Calculated properties

Crystal & Space group & Case & Theory & Remark & Result \\
\hline
gas-phase dissociative electron attachment e⁻ + InEtCl2 → InEtCl⁻ + Cl & - & - & ωB97M-V//ωB97X-D3(BJ) & not checked against measurements & thermochemical threshold energy at 0 K 1.89 eV \\
removal of OH from gaseous GeF2(OH) to leave GeF2 & - & - & PBE0-D3(BJ)//ωB97X-D3(BJ) & not checked against measurements & bond dissociation energy at 0 K 1.93 eV \\
bare Ru(0001) slab & - & C atom (bonded to 3 H and C) of intact adsorbed EtCOOH, coverage 0.99 per nm² & PBEsol ΔSCF on r²SCAN+rVV10 geometries & not checked against measurements; the hole is probably overscreened in this small cell & core-level C 1s binding-energy shift (relative to C bonded to 3 H and C in gaseous EtCOOH, after adding the adsorbate-free surface's work function) -0.42 eV \\
the reaction CH3C* → CH2C* + H* on Si-terminated TaSi2(10-12) & - & - & harmonic transition-state theory on RPBE//rev-vdW-DF2 & - & log10 of the forward rate constant in s⁻¹ (200 °C) 3.5; log10 of the forward rate constant in s⁻¹ (300 °C) 5.1; log10 of the forward rate constant in s⁻¹ (400 °C) 6.3; log10 of the backward rate constant in s⁻¹ (300 °C, per site at unit coverages) 7.3 \\
cubic yttrium(III) oxide & Ia-3 & Mn substituting for Y, 8a site, 6-fold coordinated by O, average neighbour distance 2.28 Å, at the chemical potentials giving the lowest formation energy, μ_Mn = -0.56 eV and μ_Y = -4.59 eV referenced to the elements & r²SCAN with HSE06 band edges & not checked against measurements & formation energy with Fermi level at valence band top (charge +1) -1.12 eV; formation energy with Fermi level at valence band top (charge 0) 1.35 eV; formation energy with Fermi level at valence band top (charge -1) 4.41 eV; formation energy with Fermi level at valence band top (charge -2) 10.09 eV; formation energy with Fermi level in mid gap 1.35 eV \\
zincblende GeSi & - & point defect Ga_Si, ordered model, charge -1, no free-carrier scattering, 1e20 defects/cm³ & PBEsol (partly with r²SCAN force constants) + T-matrix and Boltzmann transport & the same calculation in r2SCAN missed its lab check on dopants that give free carriers; the real, disordered material conducts heat much less well & mean phonon-defect scattering rate from the force-constant change alone (0.5 THz) 0.0021 ns⁻¹; mean phonon-defect scattering rate from the force-constant change alone (1 THz) 0.035 ns⁻¹; mean phonon-defect scattering rate from the force-constant change alone (1.5 THz) 0.23 ns⁻¹; mean phonon-defect scattering rate from the force-constant change alone (2 THz) 2.2 ns⁻¹; mean phonon-defect scattering rate from the force-constant change alone (3 THz) 28 ns⁻¹; mean phonon-defect scattering rate from the force-constant change alone (4 THz) 18 ns⁻¹ \\
bare Cu(111) versus amorphous Ta2O5 with 4.7 OH per nm² & - & initial uptake of Hf(NO3)4 with no inhibitor, precursor at 10 Pa & transition-state theory on r²SCAN+rVV10 (no better than guessing on published processes) & this method missed its lab check on sticking probabilities; first steps on ideal surfaces, not a film's selectivity; one patch of a glass that a learned potential made; the slab has a lower form; this approach missed its lab check on selectivity; uptake on Cu(111) may be too high; uptake on Ta2O5 may be too high & log10 of the uptake rate on Cu(111) over that on Ta2O5 (150 °C) 0.0; log10 of the uptake rate on Cu(111) over that on Ta2O5 (250 °C) 0.0; log10 of the uptake rate on Cu(111) over that on Ta2O5 (350 °C) 0.0 \\
the reaction SiHCl2* → SiHCl* + Cl* on Si-terminated NbSi2(10-12) & - & - & harmonic transition-state theory on r²SCAN+rVV10//rev-vdW-DF2 & the same calculation in rev-vdW-DF2 missed its lab check on barriers & log10 of the forward rate constant in s⁻¹ (200 °C) 10.6; log10 of the forward rate constant in s⁻¹ (300 °C) 10.9; log10 of the forward rate constant in s⁻¹ (400 °C) 11.1; log10 of the backward rate constant in s⁻¹ (300 °C, per site at unit coverages) 4.9 \\
RuAl (ruthenium monoaluminide) & Pm-3m & freestanding (111) thin film (t = 0.78 nm), 9 atomic layers, both faces Al-terminated & r2SCAN & not checked against measurements & excess energy over the bulk crystal (0 K, surplus atoms referred to Al metal) 0.422 eV/atom; excess energy per nominal surface area (0 K, surplus atoms referred to Al metal) 1.97 J/m² \\
third transition state in the aqueous cleavage of the Ge-Si bond of GeH3-SiH3 (a cluster model of SiGe) by F⁻ & - & 3 further explicit waters, etchant at 1 mol/L, direct path with no adduct; at this point: H transfer & ωB97M-V/SMD//B3LYP-D4 & - & intrinsic atomic orbital charge on the central Ge 0.82 e; intrinsic atomic orbital charge on the leaving Si -0.03 e \\
gas-phase dissociation TaF5(OH2)⁺ (rearranged) → TaF5 + H2O⁺ & - & - & ωB97M-V//ωB97X-D3(BJ) & not checked against measurements & dissociation energy at 0 K 1.52 eV \\
clean α-Al2O3(0001) slab & - & surface O atom (bonded to H and 3 Al; 0.1 Å below the adsorbate-free surface's top heavy atom) beside reacted HBr (split into Br (on Al) and H (on O)), coverage 0.73 per nm² & r²SCAN+rVV10 & other products may be lower & bond length O-H 0.97 Å; shortest bond length O-Al 1.88 Å; longest bond length O-Al 2.08 Å \\
CO neutral loss (Ir(CO)3(NO)⁻ → Ir(CO)2(NO)⁻, gas phase) & - & - & ωB97M-V//ωB97X-D3(BJ) & not checked against measurements & dissociation energy at 0 K 0.57 eV \\
vitreous Si4O5N2 & - & reaction Si-O + HF → Si-F + H-O of one molecule with one Si-O bond, at one 1.64 Å bond picked for a low transition state, with the attacked Si bonded to 3 O and 1 N, and the leaving O to 2 Si at an angle of 94° to the bond & r²SCAN on r²SCAN+rVV10 geometries & the same calculation in r2SCAN+rVV10 missed its lab check on reaction energies; a learned potential made the glass & reaction energy (from the free gas and the empty glass, negative if favourable) -1.08 eV \\
the gas-phase reaction TeClBr → TeCl + Br & - & - & a collision-limit estimate on r²SCAN-D4//PBE0-D3(BJ) & not checked against measurements; spin-orbit coupling is treated only roughly & log10 of an upper bound on the high-pressure rate constant in s⁻¹ (200 °C) -7.5; log10 of an upper bound on the high-pressure rate constant in s⁻¹ (300 °C) -3.5; log10 of an upper bound on the high-pressure rate constant in s⁻¹ (400 °C) -0.8 \\
CH3NCCH2* dissociation into CH3N* and CH2C* on the Al/Ni-terminated NiAl(110) surface & - & - & r²SCAN+rVV10//rev-vdW-DF2 & the same calculation in rev-vdW-DF2 missed its lab check & activation barrier from the adsorbed reactant 1.20 eV; energy of the transition state relative to the gas-phase reactant -1.01 eV \\
tetragonal (P42/nmc) Hf0.5Zr0.5O2 with Al on 6.25% of the cation sites, Ge on 3.12% of the cation sites and compensating vacancies on 1.56% of the O sites & - & stress-free, one quasi-random Zr15Hf14Al2GeO63 cell & HSE06 on r²SCAN+rVV10 geometries & not checked against measurements; the tetragonal cell is distorted, and is tetragonal only on average & calculated band gap (counting any defect levels) 5.58 eV \\
NHN(ads) → NH(ads) + N(ads) on the Mo(110) surface & - & - & rev-vdW-DF2 & not checked against measurements & reaction energy (each species adsorbed separately) -2.15 eV \\
adsorbed Rh(PF3)2 on Rh(211) & - & - & rev-vdW-DF2 & some starts fell apart, so it may be short-lived & net Bader charge on the adsorbate -0.09 e; work function change on adsorption (one adsorbate per 1.07 nm²) 0.33 eV; highest harmonic wavenumber of the adsorbate 842 cm-1 \\
Σ5 (210)[001] symmetric tilt grain boundary in diamond-cubic C & - & - & r2SCAN & - & shortest C-C distance 1.49 Å \\
interstitial H in amorphous In-Ga-Zn oxide (In:Ga:Zn = 5:1:6) & - & 162-atom sample no. 6, Fermi level at the conduction band minimum, against ½H2 & HSE06 (relaxed in HSE06) & a learned potential made the glass; the activation energy is too high, to judge by measurements & lowest formation energy plus long-range migration barrier (charge +1) 0.21 eV \\
[CoCl2(OH)(H2O)3]⁰(aq) & - & octahedral, singlet & ωB97M-V/SMD//B3LYP-D4 with no outer waters & a closed shell was kept, though an open one is lower & HOMO energy -9.835 eV; LUMO energy (may be a diffuse state) -0.520 eV; continuum solvation energy -131.1 kJ/mol; dipole moment 10.29 D \\
gas-phase DI channel e⁻ + AsFCl → 2e⁻ + AsF⁺ + Cl & - & - & PBE0-D3(BJ)//ωB97X-D3(BJ) & not checked against measurements & thermochemical threshold energy at 0 K 12.75 eV \\
ferroelectric lithium metaniobate & - & point defect Ga_Nb, with the pure elements as reservoirs & rev-vdW-DF2 with HSE06 band edges & not checked against measurements & formation energy with Fermi level in mid gap 5.41 eV; most stable charge with Fermi level in mid gap -2 e \\
the gas-phase dissociative electron attachment e⁻ + TiCpBr2 → TiBr2 + Cp⁻ & - & - & r²SCAN-D4//ωB97X-D3(BJ) & not checked against measurements & thermochemical threshold energy at 0 K 2.33 eV \\
Os on W's site in free-standing monolayer 2H-WSe2 & - & - & HSE06 & such sites, shapes and spins missed their lab check & net spin moment (charge 0) 0.0 μB; distance from the Os atom to its nearest neighbour, Se (charge 0) 2.43 Å; Bader charge of the Os atom (charge 0) 0.25 e; net spin moment (charge -1) 1 μB; distance from the Os atom to its nearest neighbour, Se (charge -1) 2.43 Å; Bader charge of the Os atom (charge -1) 0.27 e \\
the gas-phase dissociative ionization e⁻ + Mn(OH) → Mn⁺ + OH + 2 e⁻ & - & - & CCSD(T)//ωB97X-D3(BJ) & not checked against measurements & thermochemical threshold energy at 0 K 10.75 eV \\
a 4-atom Pt cluster on Ir(111) & - & lowest heaped or upright form & r²SCAN+rVV10 & - & shortest Pt-Pt distance within the cluster 2.51 Å; shortest distance to a surface Ir atom 2.53 Å; net Bader charge on the cluster -0.42 e; net Hirshfeld spin moment on the cluster 0.0 μB; adhesion energy against the free cluster frozen in this shape (positive if bound) 11.80 eV \\
amorphous In-Ga-Zn oxide (In:Ga:Zn = 1:1:4) & - & O atom (neighbours Zn at 1.99 Å (which has 4 O), Zn at 2.00 Å (4 O), Zn at 2.02 Å (3 O), Zn at 2.03 Å (3 O); 1.81 Å from the defect) at an O vacancy holding two H (charge 0; as two H on metals; the missing O was bonded to 4 Zn; nearest metals Zn at 1.9 Å, Zn at 2.0 Å, Zn at 2.1 Å, Zn at 2.1 Å and Zn at 3.7 Å) & r2SCAN & such values missed their lab check; a learned potential made the glass; includes a lasting rearrangement of the glass & quadrupole coupling C_Q of ¹⁷O -2.32 MHz; field-gradient asymmetry η 0.08 \\
amorphous mixed oxide of indium, gallium and zinc in the atomic proportions 5:1:3 & - & O atom (bonded to 3 In at 2.07 to 2.12 Å), defect-free, quenched sample 3 & r²SCAN with semicore states & such values missed their lab check; a learned potential made the glass & quadrupole coupling C_Q of ¹⁷O 4.87 MHz \\
gaseous SiMe2(NH2)2 & - & name: diaminodimethylsilane & ωB97X-D3(BJ) & - & zero-point energy 3.443 eV \\
amorphous Ga2O3 & - & O atom (bonded to 3 Ga; 2.61 Å from the defect) at interstitial H (charge +1; as a hydroxyl; nearest metals Ga at 2.4 Å, Ga at 2.4 Å, Ga at 2.7 Å, Ga at 2.7 Å and Ga at 2.7 Å) & r2SCAN & not checked against measurements; a learned potential made the glass; without the cell's charged background, about 0.2 eV higher per unit of positive charge; with the core hole its sign may differ & initial-state O 1s binding-energy shift (relative to its element's mean in the defect-free film) -0.02 eV; initial-state O 1s binding-energy shift (relative to the same atom without the defect) 0.35 eV \\